Computed values

Crystal; Symmetry; Case; Theory; 300 K Seebeck coefficient when doped to 1e+18 carriers per cubic centimeter [μV K⁻¹]; 300 K Seebeck coefficient when doped to 1e+19 carriers per cubic centimeter [μV K⁻¹]; 300 K Seebeck coefficient when doped to 1e+20 carriers per cubic centimeter [μV K⁻¹]; 300 K Seebeck coefficient when doped to 1e+21 carriers per cubic centimeter [μV K⁻¹]
CaZnTi₂O₆ (calcium zinc titanium oxide); C2/c; electron carriers; HSE06 with spin–orbit coupling; -737; -539; -341; -147